Computed values

- tellurantimony (diantimony tritelluride): HSE06 hybrid DFT theoretical E_g^dir 0.43 eV, theoretical band gap in the presence of spin-orbit coupling 0.00 eV [experiment: band gap = 0.3 eV (rhombohedral)]